Calculated properties

When C2 Si1 Ti1 [R3m] is calculated with LDA, the calculated largest energy gap near the Fermi level is 1.210 eV and the calculated ε(lowest unoccupied) − ε(highest occupied) is 1.210 eV.
When S substituting for N (next to 1 Al and 5 Sc) in Sc3AlN4 [I4/mmm] (1 in 16) is calculated with r2SCAN, the calculated largest energy gap near the Fermi level is 0.885 eV and the calculated ε(lowest unoccupied) − ε(highest occupied) is 0.000 eV.
We ran RPBE+D3 on a neutral Ga vacancy (6-fold site) in InGa2AlO6 [Cm] (30-atom cell) and found that its calculated largest energy gap near the Fermi level is 1.705 eV and its calculated ε(lowest unoccupied) − ε(highest occupied) is 0.038 eV.
We ran HSE06@PBE on a neutral H interstitial in monoclinic NaOH [P21/m] (24-atom cell) (remark: doubtful) and found that its calculated largest energy gap near the Fermi level is 2.504 eV.
When As1 Ga3 In4 P6 [Cm] is calculated with HSE06, the calculated largest energy gap near the Fermi level is 1.591 eV and the calculated ε(lowest unoccupied) − ε(highest occupied) is 1.591 eV.
When substitutional Br on the Se site in a sheet of ordered GaSe0.5S0.5 (sublattice concentration 1/8) is calculated with PBE (remark: doubtful: the k-mesh, or the interpolation on it, may be too coarse), the calculated largest energy gap near the Fermi level is 1.805 eV.
When Ag1 Cs1 O1 [I4/mmm] is calculated with B3LYP, the calculated largest energy gap near the Fermi level is 3.228 eV and the calculated ε(lowest unoccupied) − ε(highest occupied) is 3.228 eV.
When a neutral Ge-site vacancy in cesium germanium triiodide (CsGeI3) [R3m] (supercell of 45 atoms) is calculated with HSE06, the calculated largest energy gap near the Fermi level is 2.091 eV. In experiments on undoped CsGeI3 (R3m), the band gap is 1.6 eV.
When O5 Sn1 W1 [Pm] is calculated with mBJ, the calculated largest energy gap near the Fermi level is 2.501 eV and the calculated ε(lowest unoccupied) − ε(highest occupied) is 2.501 eV.
When K1 Pt2 S3 [R-3m] is calculated with PBEsol, the calculated largest energy gap near the Fermi level is 1.198 eV and the calculated ε(lowest unoccupied) − ε(highest occupied) is 1.198 eV.
We ran PBEsol on a neutral Sb-site vacancy in ordered AlAs0.5Sb0.5 [P-4m2] (supercell of 32 atoms) and found that its calculated largest energy gap near the Fermi level is 0.358 eV and its calculated ε(lowest unoccupied) − ε(highest occupied) is 0.000 eV.
When sodium metasilicate (Na2SiO3) [Cmc21] is calculated with HSE06@PBE, the calculated largest energy gap near the Fermi level is 5.661 eV and the calculated ε(lowest unoccupied) − ε(highest occupied) is 5.661 eV.